First-principles data

Q: What does r2SCAN ΔSCF on r2SCAN+rVV10 geometries give for a Ru atom (bonded to 4 W of the surface) of reacted RuO4 (split into Ru (on W) and 4 × O (on W)) on W(110) (clean surface) (at a coverage of 0.88/nm²) (remark: not checked against measurements; other products may be lower; less sure for a transition metal in a compound)?
A: The core-level Ru 3d5/2 binding-energy shift (relative to Ru bonded to 4 O in gaseous RuO4, after adding the adsorbate-free surface's work function) is -11.79 eV, the initial-state part of the Ru 3d5/2 shift (relative to Ru bonded to 4 O in gaseous RuO4, after adding the adsorbate-free surface's work function) is -7.56 eV and the final-state (screening) part of the Ru 3d5/2 shift (relative to Ru bonded to 4 O in gaseous RuO4, after adding the adsorbate-free surface's work function) is -4.23 eV.

Q: What does optB88-vdW//rev-vdW-DF2 give for the loss of one H atom from adsorbed CH3C(O)O to the Ru(10-15) surface, leaving CH2C(O)O* and H* (remark: not checked against measurements)?
A: The reaction energy (each species adsorbed separately) is 0.25 eV.

Q: What does ωB97M-V/SMD//B3LYP-D4 give for Si nitride Si-N bond cleavage by HF + H3O⁺ (Si(OH)F2-NHSiH3 cluster, water as solvent) (reactants plus 3 explicit H2O, preformed etchant complex conc. 1 M, associative mechanism) (remark: this method missed its lab check; no saddle was found, so a constrained structure stands in for it)?
A: The Gibbs energy of the third transition state relative to the separated reactants (Si-N breaks, 25 °C) is -4.8 kJ/mol.

Q: What does r2SCAN ΔSCF give for Y on Zr's site next to interstitial H in HfZrO4 (Pc) (polar orthorhombic phase, Hf and Zr in alternate (001) planes, charge 0, atom: O with 1 H at 0.98 Å, 2 Hf at 2.14 to 2.22 Å and 1 Y at 2.41 Å, 1.0 Å from the defect) (remark: such values missed their lab check)?
A: The core-level O 1s binding-energy shift (relative to the same site in the perfect crystal) is 2.37 eV, the core-level O 1s binding-energy shift (relative to the mean over O's sites in the perfect crystal) is 2.15 eV, the initial-state part of the O 1s shift (relative to the same site in the perfect crystal) is 1.58 eV and the final-state (screening) part of the O 1s shift (relative to the same site in the perfect crystal) is 0.79 eV.

Task: estimate the ωB97M-V//r2SCAN+rVV10 result for the reaction Al* + 3 F* + 2 Hacac(g) → Al vacancy + AlF(acac)2(g) + 2 HF(g) at a top Al atom (originally bonded to 4 F and 2 O) on AlOF in the amorphous phase (rebuilt surface geometry, in-plane cell area 1.39 nm²) (remark: r2SCAN+rVV10 missed its lab check on which materials etch; one site of one small amorphous model).
Answer: overall reaction energy per atom removed 4.22 eV

Q: What does B3LYP-D4/C-PCM give for the third transition state in the aqueous cleavage of the B-N bond of B(OH)2-NHBH2 (a cluster model of boron nitride) by HF2⁻ (3 further explicit waters, etchant at 1 mol/L, associative path; at this point: B-N breaks)?
A: The B-N distance (bond to the leaving group) is 1.876 Å and the magnitude of the imaginary frequency is 196 cm-1.

Q: What does TASK on r2SCAN geometries give for P63mc 4H-SiC with 6.25% Al occupancy of the Si sublattice (3.0×10²¹ cm⁻³) (dopants: neutral and periodic, site: hexagonal, neighbors: 4 C, lattice: undoped r2SCAN, site symmetry: 3m, SOC: off) (remark: not checked against measurements; another form is close in energy, and other methods may prefer it)?
A: The shift of the valence band edge on doping (aligned at the host's cores) is 0.218 eV, the spectral weight kept by the valence band edge is 78 %, the share of the valence band edge on Al is 5.4 %, the shift of the conduction band edge on doping (aligned at the host's cores) is 0.140 eV, the spectral weight kept by the conduction band edge is 99 % and the share of the conduction band edge on Al is 1.5 %.

Q: What does scalar-relativistic LDA give for the isolated neutral N–Mg diatomic system (pair energy minus the sum of the isolated-atom energies, lowest state found) (remark: not checked against measurements)?
A: The interaction energy (0.07 Å apart) is 10901.4 eV, the interaction energy (0.1 Å apart) is 6473.3 eV, the interaction energy (0.125 Å apart) is 4541.7 eV, the interaction energy (0.15 Å apart) is 3347.8 eV, the interaction energy (0.2 Å apart) is 2027.0 eV and the interaction energy (0.25 Å apart) is 1334.6 eV.

Task: estimate the LAK with a full core hole on r2SCAN geometries result for an O atom (neighbours Ga at 1.82 Å (which has 4 O), In at 2.08 Å (5 O), In at 2.15 Å (6 O)) in amorphous In-Ga mixed oxide with a molar In-to-Ga ratio of 1:1 (melt-quench model no. 1, without defects, 1 eV smearing, energy calibration from the experimental ZnO peak position) (remark: not checked against measurements; a learned potential made the glass).
Answer: peak cross-section of the O K-edge absorption (1st of 4 peaks) 1.01 Mb, peak cross-section of the O K-edge absorption (2nd of 4 peaks) 0.83 Mb, peak cross-section of the O K-edge absorption (3rd of 4 peaks) 0.51 Mb and peak cross-section of the O K-edge absorption (4th of 4 peaks) 0.41 Mb

Q: What does r2SCAN+rVV10 give for an orthorhombic (Pca2_1) ZrO2(001) ferroelectric capacitor with Ti-terminated TiN(111) electrodes at zero bias (slab spanning 8 cation planes, NaCl-structure TiN constrained to the film's in-plane lattice, one domain, abrupt interfaces, P referenced to cubic fluorite and directed away from the interface where plane numbering starts) (remark: not checked against measurements)?
A: The density of states at the Fermi level in cation plane 1 is 0.24 per eV per cation, the density of states at the Fermi level in cation plane 2 is 0.020 per eV per cation, the density of states at the Fermi level in cation plane 3 is 0.0026 per eV per cation, the density of states at the Fermi level in cation plane 4 is 0.0013 per eV per cation, the density of states at the Fermi level in cation plane 5 is 0.0050 per eV per cation and the density of states at the Fermi level in cation plane 6 is 0.053 per eV per cation.

Task: estimate the HSE06 ΔSCF on r2SCAN geometries result for an O atom (of a hydroxyl; neighbours Zn at 1.90 Å (which has 4 O), In at 2.10 Å (6 O); H at 1.011 Å; 1.01 Å from the defect) at interstitial H (charge -1; as a hydroxyl; nearest metals Zn at 2.3 Å, Zn at 2.4 Å, In at 2.5 Å, In at 2.7 Å and In at 3.3 Å) in amorphous oxide with a metal composition of In:Ga:Zn = 2:1:2 (remark: a learned potential made the glass; metals trap two of the electrons, and in HSE06 such forms are almost never as stable as charge +1; includes a lasting rearrangement of the glass; without the cell's charged background, about 0.2 eV higher per unit of positive charge).
Answer: core-level O 1s binding-energy shift (relative to its element's mean in the defect-free film) 0.32 eV

Q: What does CCSD(T)//PBE0-D3(BJ) give for the gas-phase reaction BH2OCH(CH2N(CH3)2)(CH3) → CH3N(CH3)CH2CHCH2 + BH2OH (remark: the same calculation in ωB97M-V missed its lab check on main-group barriers)?
A: The activation enthalpy at 298 K (one step) is 257.6 kJ/mol.

Task: estimate the PW6B95-D3(BJ)//ωB97X-D3(BJ) result for the gas-phase ligand-exchange reaction WCl5 + SiH2Cl2 → WHCl4 + SiHCl3 (remark: not checked against measurements; strong spin-orbit coupling is left out).
Answer: reaction enthalpy at 298 K -5.1 kJ/mol

Q: What does DLPNO-CCSD(T)/CBS//B3LYP-D4 plus ωB97M-V/SMD solvation give for the aqueous cleavage of the Si-H bond of Si(OH)3-H by OH⁻ (3 further explicit waters, etchant at 1 mol/L, associative path) (remark: this method missed its lab check)?
A: The Gibbs energy of the product complex relative to the separated reactants (25 °C) is -97.9 kJ/mol.

Q: What does HSE06-D3(BJ)//r2SCAN+rVV10 give for the reaction O-H* + SiMe3(NHSiMe3) → O-SiMe3* + SiMe3(NH2) (first ligand exchange) on OH-terminated amorphous SiO2 (4.1 OH/nm²) (1.45 nm² supercell) (remark: r2SCAN+rVV10 missed its lab check on barriers; one patch of a glass that a learned potential made)?
A: The activation barrier (from an intermediate) is 0.65 eV, the transition-state energy (relative to the separated reactants) is -0.68 eV, the reverse barrier (from the adsorbed products) is 0.87 eV and the overall barrier (largest rise from any state to a later one, desorption included) is 0.74 eV.

Task: estimate the binary-encounter-Bethe (BEB) theory on Hartree-Fock orbitals with an ωB97M-V threshold result for gaseous CaS (name: calcium monosulfide) (remark: not checked against measurements).
Answer: electron-impact ionization rate coefficient (Maxwellian electrons, kT = 2 eV) 4.2e-15 m³/s, electron-impact ionization rate coefficient (Maxwellian electrons, kT = 3 eV) 1.7e-14 m³/s, electron-impact ionization rate coefficient (Maxwellian electrons, kT = 5 eV) 5.9e-14 m³/s and electron-impact ionization rate coefficient (Maxwellian electrons, kT = 10 eV) 1.7e-13 m³/s

Task: estimate the HSE06 (partly with r2SCAN force constants) + T-matrix result for the point defect Zn_i in diamond cubic silicon (Fd-3m) (charge-neutral) (remark: not checked against measurements; from a small supercell, whose images affect the defect strongly).
Answer: resonant phonon-scattering frequency 2.7 THz

Task: estimate the PBEsol result for atomic site-swapping disorder in orthorhombic AlY (Cmcm) (long-range order parameter S = 0.00, with 1 fully ordered and 0 fully disordered) (remark: even the perfect host changes shape in PBEsol, so it may not keep this structure; the lattice partly rebuilt itself on relaxing; a cell changed shape, which a film might not allow).
Answer: density 4.03 g/cm³ and volume change from the perfect crystal with as many sites (uncertain by 0.5 points or more) -3.2 %

Task: estimate the r2SCAN result for the Σ = 33 (554) STGB (misorientation axis [1-10]) in bcc molybdenum (remark: not checked against measurements).
Answer: work of separation 4.37 J/m²

Q: What does RPBE ΔSCF on r2SCAN+rVV10 geometries give for a Cl atom (bonded to Si; one of 2 alike) of intact adsorbed SiH2Cl2 on Cu(111) (clean surface) (at a coverage of 1.14/nm²) (remark: its lab check passed, but had no case like this)?
A: The core-level Cl 2p3/2 binding energy (from the Fermi level, calibrated to one measured line) is 199.23 eV.

Task: estimate the r2SCAN+rVV10 on rescaled rev-vdW-DF2 geometries result for substitutional Ag at a site 1.9 Å below the Pd(100) surface (remark: the same calculation in rev-vdW-DF2 missed its lab check on pure metals).
Answer: substitution energy (Ag taken from solid Ag, Pd returned to solid Pd) -0.09 eV and segregation energy (from the like site 3.9 Å deep, negative if this site is favored) -0.04 eV

Q: What does r2SCAN+rVV10 give for single Cs atom on freestanding monolayer 1H-MoS2 with one Mo and its six coordinating S atoms removed (in its adsorbed configuration) (remark: this method missed its lab check)?
A: The distance from the sheet's mid-plane is 3.00 Å.

Task: estimate the rev-vdW-DF2 with HSE06 band edges result for the point defect Ta_Sn in tetragonal tin monoxide (chemical potentials referenced to the elemental phases) (remark: an unsure finite-size correction; not checked against measurements).
Answer: formation energy with Fermi level in mid gap -0.13 eV and most stable charge with Fermi level in mid gap 1 e

Q: What does transition-state theory on rev-vdW-DF2//r2SCAN+rVV10 give for the reaction OH* + Hacac → acac* + H2O (Hacac = acetylacetone (enol)) on Cu2O(100) with 5.6 bridging OH per nm² (a model of copper's native oxide) (1.43 nm² cell, gas at 10 Pa) (remark: this method missed its lab check on sticking probabilities)?
A: The Arrhenius activation energy of the reaction from the adsorbed state (250 °C) is 0.84 eV, the log10 of the rate constant of the reaction from the adsorbed state in s⁻¹ (250 °C) is 5.1, the log10 of the reverse rate constant in s⁻¹ (250 °C) is 10.1 and the log10 of the reaction probability per collision (250 °C) is -6.4.

Task: estimate the harmonic transition-state theory on optB88-vdW//rev-vdW-DF2 result for the reaction OSiO* → SiO* + O* on Rh(211) (remark: the same calculation in rev-vdW-DF2 missed its lab check on barriers).
Answer: log10 of the forward rate constant in s⁻¹ (200 °C) -2.0, log10 of the forward rate constant in s⁻¹ (300 °C) 0.7, log10 of the forward rate constant in s⁻¹ (400 °C) 2.6 and log10 of the backward rate constant in s⁻¹ (300 °C, per site at unit coverages) 3.0

Q: What does transition-state theory on r2SCAN+rVV10 with RPBE's prefactor give for Mo/Co(10-10) (single adatom) (remark: this method missed its lab check on barriers; functionals disagree on its spin)?
A: The rate per path of hopping in the second easiest direction (25 °C) is 3.1e-05 s⁻¹, the rate per path of hopping in the second easiest direction (100 °C) is 0.073 s⁻¹, the rate per path of hopping in the second easiest direction (250 °C) is 510 s⁻¹ and the rate per path of hopping in the second easiest direction (400 °C) is 70000 s⁻¹.

Task: estimate the RPBE on r2SCAN+rVV10 geometries result for a wurtzite-type AlN(0001) capacitor with Ti-terminated TiN(111) electrodes at zero bias (tFE = 12 cation layers, TiN (rock salt) strained to the FE, abrupt interfaces, single domain) (remark: not checked against measurements; sensitive to spin).
Answer: out-of-plane electric field in the film (negative if it opposes the polarization) 1.2 MV/cm

Task: estimate the r2SCAN on r2SCAN+rVV10 geometries result for the reaction Si-O + HBr → Si-Br + H-O of one molecule with one Si-O bond in phosphorus-doped oxide (PSG) with 1 P per 8 Si (Si32P4O74 cell) (single typical site: bond length 1.61 Å, Si under attack with 4 O neighbors, departing O with 2 Si neighbors and a bond angle of 162°) (remark: the same calculation in r2SCAN+rVV10 missed its lab check on reaction energies; the glass is a bond-switching model; the attacked bond doesn't fully break).
Answer: reaction energy (from the free gas and the empty glass, negative if favourable) 1.64 eV

Task: estimate the transition-state theory on rev-vdW-DF2//r2SCAN+rVV10 result for HfCl4 adsorbed on bare WC(0001), ending in W (in-plane cell area 0.88 nm², pressure of the gas 10 Pa) (remark: not checked against measurements; a lower, reacted state exists; the adsorbed molecule has a nearly broken bond).
Answer: log10 of the equilibrium fractional coverage by the intact molecule, ignoring reactions (250 °C) 0.0

Task: estimate the HSE06 on r2SCAN geometries result for an In atom (bonded to 5 O; to 6 O without the defect; 3.04 Å from the defect) at interstitial H (charge -1; as a hydroxyl; nearest metals Zn at 2.5 Å, Zn at 2.5 Å, In at 2.6 Å, In at 2.9 Å and In at 3.0 Å) in amorphous oxide with a metal composition of In:Ga:Zn = 4:2:3 (remark: such values missed their lab check, which had only other elements; a learned potential made the glass; it may ionize in a larger cell; metals trap two of the electrons, and in HSE06 such forms are almost never as stable as charge +1).
Answer: quadrupole coupling C_Q of ¹¹⁵In -330 MHz

Task: estimate the DD-PBE0 result for one Cl atom replacing one O atom in a-InGaZnO4 at a reduced density of 4.75 g/cm³ (averaged across sites) (remark: a learned potential made the glass; not checked against measurements; the sites that gave a value needn't be typical).
Answer: reaction energy of filling the O vacancy (negative if favourable) (from ½Cl2, charge 0 when empty and +1 when filled, Fermi level at the conduction band minimum) -1.32 eV and reaction energy of filling the O vacancy (negative if favourable) (from ½Cl2, charge +2 when empty and +1 when filled, Fermi level at the conduction band minimum) -3.35 eV

Q: What does r2SCAN+rVV10 give for the reaction [C4H9S]* + MoO2Br2 → Br* + [C4H9S]MoO2Br* at a full inhibitor layer of butanethiol (bound by BuSH → C4H9S* + ½ H2; 5.6 per nm²), less one molecule per cell, on bare TiN(100) (1.78 nm² cell) (remark: not checked against measurements; in the adsorbed product the ligand only bridges to the surface; other bonds change too; the reference layer relaxed to a lower form)?
A: The reaction energy (from the separated reactants to the adsorbed products) is -2.16 eV.